NiRu2 (space group No. 63); MACE-MPA-0 (machine-learned potential); Hill shear modulus 135.8 GPa; Young's modulus (Voigt–Reuss–Hill average) 349.3 GPa; polycrystalline Poisson's ratio ν (Hill average) 0.286; polycrystalline longitudinal sound velocity 6.408 km s⁻¹; transverse wave speed cT in a polycrystalline solid 3.506 km s⁻¹; Debye characteristic temperature from elastic data 494.1 K
Hf2Ir2Co2ZnIn (space group P-4m2); PET-OMat-S (machine-learned potential); Hill shear modulus 61.68 GPa; Young's modulus (Voigt–Reuss–Hill average) 165.6 GPa; elastic stiffness coefficient c11 278.5 GPa; elastic stiffness coefficient c12 89.88 GPa; elastic stiffness coefficient c13 154.6 GPa; elastic stiffness coefficient c33 222.8 GPa
Cd2Zn3S3Te2 (space group R3m); MACE-MPA-0 (machine-learned potential); Hill shear modulus 18.72 GPa; Young's modulus (Voigt–Reuss–Hill average) 49.53 GPa; elastic stiffness coefficient c11 70.96 GPa; elastic stiffness coefficient c12 37.26 GPa; elastic stiffness coefficient c13 27.68 GPa; elastic stiffness coefficient c33 93.56 GPa
Pt3Cu5 (space group No. 123); SevenNet-l3i5 (machine-learned potential); Hill shear modulus 57.13 GPa; Young's modulus (Voigt–Reuss–Hill average) 154.3 GPa; elastic stiffness coefficient c11 271.1 GPa; elastic stiffness coefficient c12 102.7 GPa; elastic stiffness coefficient c13 152.4 GPa; elastic stiffness coefficient c33 195.6 GPa
Ga4InIrY (space group No. 123); SevenNet-l3i5 (machine-learned potential); Hill shear modulus 26.18 GPa; Young's modulus (Voigt–Reuss–Hill average) 71.93 GPa; elastic stiffness coefficient c11 144.9 GPa; elastic stiffness coefficient c12 57.36 GPa; elastic stiffness coefficient c13 78.43 GPa; elastic stiffness coefficient c33 137.3 GPa
Mg4SSe3 (space group Pmm2); BLYP+D3(BJ); Hill shear modulus 17.24 GPa; Young's modulus (Voigt–Reuss–Hill average) 46.56 GPa; polycrystalline Poisson's ratio ν (Hill average) 0.350; polycrystalline longitudinal sound velocity 4.940 km s⁻¹; transverse wave speed cT in a polycrystalline solid 2.370 km s⁻¹
Rh5Cr (space group No. 65); MACE-MPA-0 (machine-learned potential); Hill shear modulus 148.0 GPa; Young's modulus (Voigt–Reuss–Hill average) 374.8 GPa; polycrystalline Poisson's ratio ν (Hill average) 0.267; polycrystalline longitudinal sound velocity 6.426 km s⁻¹; transverse wave speed cT in a polycrystalline solid 3.625 km s⁻¹; Debye characteristic temperature from elastic data 499.0 K
LiCd2GaSe3S (space group P1); PET-OMat-S+D3(BJ) (machine-learned potential); Hill shear modulus 15.55 GPa; Young's modulus (Voigt–Reuss–Hill average) 41.76 GPa; highest zone-center phonon frequency of the computed cell 433.9 1/cm; configurational energy relative to the ordered Cm structure containing 67% unlike pairs 19.01 meV/atom; polycrystalline Poisson's ratio ν (Hill average) 0.343; polycrystalline longitudinal sound velocity 3.686 km s⁻¹
AlCu4Lu5 (space group No. 123); PET-OMat-S (machine-learned potential); Hill shear modulus 37.73 GPa; Young's modulus (Voigt–Reuss–Hill average) 96.90 GPa; elastic stiffness coefficient c11 113.3 GPa; elastic stiffness coefficient c12 54.26 GPa; elastic stiffness coefficient c13 57.70 GPa; elastic stiffness coefficient c33 107.5 GPa
CdRbCl2Br (space group No. 123); PET-OMAD-S+D3(BJ) (machine-learned potential); Hill shear modulus 14.92 GPa; Young's modulus (Voigt–Reuss–Hill average) 39.26 GPa; elastic stiffness coefficient c11 69.83 GPa; elastic stiffness coefficient c12 20.00 GPa; elastic stiffness coefficient c13 18.67 GPa; elastic stiffness coefficient c33 65.34 GPa
In2Al2As3Sb (space group R3m); PET-OMat-S (machine-learned potential); Hill shear modulus 26.38 GPa; Young's modulus (Voigt–Reuss–Hill average) 67.41 GPa; elastic stiffness coefficient c11 86.13 GPa; elastic stiffness coefficient c12 31.08 GPa; elastic stiffness coefficient c13 30.07 GPa; elastic stiffness coefficient c33 100.6 GPa
Cs2NaCrF6 (space group Fm-3m); MACE-MPA-0 (machine-learned potential); Hill shear modulus 18.86 GPa; Young's modulus (Voigt–Reuss–Hill average) 48.05 GPa; elastic stiffness coefficient c11 52.88 GPa; elastic stiffness coefficient c12 26.70 GPa; elastic stiffness coefficient c44 24.09 GPa; polycrystalline Poisson's ratio ν (Hill average) 0.274
Mo2MgCaN6 (space group No. 1); PET-OMAD-S (machine-learned potential); Hill shear modulus 45.27 GPa; Young's modulus (Voigt–Reuss–Hill average) 116.4 GPa; polycrystalline Poisson's ratio ν (Hill average) 0.286; polycrystalline longitudinal sound velocity 6.079 km s⁻¹; transverse wave speed cT in a polycrystalline solid 3.329 km s⁻¹; Debye characteristic temperature from elastic data 460.3 K
HgAg2Yb3Ge3 (space group No. 44); SevenNet-l3i5 (machine-learned potential); Hill shear modulus 24.61 GPa; Young's modulus (Voigt–Reuss–Hill average) 64.57 GPa; highest zone-center phonon frequency of the computed cell 162.5 1/cm; energy relative to the ordered Amm2 structure -2.546 meV/atom; polycrystalline Poisson's ratio ν (Hill average) 0.312; polycrystalline longitudinal sound velocity 3.049 km s⁻¹
W3Pt (space group Pm-3n), on the lattice of V3Pt; PBEsol; Hill shear modulus 178.2 GPa; Young's modulus (Voigt–Reuss–Hill average) 484.7 GPa; elastic stiffness coefficient c11 1052 GPa; elastic stiffness coefficient c12 340.9 GPa; elastic stiffness coefficient c44 107.8 GPa; polycrystalline Poisson's ratio ν (Hill average) 0.360
Zn2Be2S3Se (space group No. 156); PET-MAD-S 1.6 (machine-learned potential); Hill shear modulus 43.35 GPa; Young's modulus (Voigt–Reuss–Hill average) 109.8 GPa; elastic stiffness coefficient c11 133.6 GPa; elastic stiffness coefficient c12 52.19 GPa; elastic stiffness coefficient c13 40.45 GPa; elastic stiffness coefficient c33 171.8 GPa
TmMn2Sn2 (space group I4/mmm); PET-OMat-S (machine-learned potential); Hill shear modulus 22.58 GPa; Young's modulus (Voigt–Reuss–Hill average) 60.10 GPa; elastic stiffness coefficient c11 62.41 GPa; elastic stiffness coefficient c12 50.99 GPa; elastic stiffness coefficient c13 52.43 GPa; elastic stiffness coefficient c33 120.2 GPa
NbSn2 (space group Fddd); SevenNet-0 (machine-learned potential); Hill shear modulus 23.68 GPa; Young's modulus (Voigt–Reuss–Hill average) 65.04 GPa; polycrystalline Poisson's ratio ν (Hill average) 0.373; polycrystalline longitudinal sound velocity 3.821 km s⁻¹; transverse wave speed cT in a polycrystalline solid 1.719 km s⁻¹; Debye characteristic temperature from elastic data 203.5 K
Al4Ag5 (space group No. 193); EAM (force field); Hill shear modulus 15.02 GPa; Young's modulus (Voigt–Reuss–Hill average) 42.62 GPa; E − E(P-1) 60.88 meV/atom; polycrystalline Poisson's ratio ν (Hill average) 0.419
perovskite-type Rh3NdB; CHGNet 0.3.0 (machine-learned potential); Hill shear modulus 26.66 GPa; Young's modulus (Voigt–Reuss–Hill average) 75.57 GPa; elastic stiffness coefficient c11 228.7 GPa; elastic stiffness coefficient c12 113.4 GPa; elastic stiffness coefficient c44 14.98 GPa; polycrystalline Poisson's ratio ν (Hill average) 0.417
BaGa2HfO6 (space group R-3); MACE-MPA-0+D3(BJ) (machine-learned potential); Hill shear modulus 39.59 GPa; Young's modulus (Voigt–Reuss–Hill average) 104.6 GPa; elastic stiffness coefficient c11 215.3 GPa; elastic stiffness coefficient c12 88.88 GPa; elastic stiffness coefficient c13 45.34 GPa; elastic stiffness coefficient c33 131.1 GPa
MnAlSi (space group Pnma); PBEsol; Hill shear modulus 145.0 GPa; Young's modulus (Voigt–Reuss–Hill average) 345.2 GPa; polycrystalline Poisson's ratio ν (Hill average) 0.190; polycrystalline longitudinal sound velocity 8.591 km s⁻¹; transverse wave speed cT in a polycrystalline solid 5.315 km s⁻¹
Mg2Ga2Te2Se3 (space group P-3m1); rev-vdW-DF2; Hill shear modulus 15.31 GPa; Young's modulus (Voigt–Reuss–Hill average) 39.75 GPa; elastic stiffness coefficient c11 67.94 GPa; elastic stiffness coefficient c12 35.70 GPa; elastic stiffness coefficient c13 13.06 GPa; elastic stiffness coefficient c33 48.30 GPa
ZrAu2Al (space group P63/mmc); EAM (force field); Hill shear modulus 13.75 GPa; Young's modulus (Voigt–Reuss–Hill average) 39.37 GPa; elastic stiffness coefficient c11 105.3 GPa; elastic stiffness coefficient c12 92.57 GPa; elastic stiffness coefficient c13 76.65 GPa; elastic stiffness coefficient c33 172.1 GPa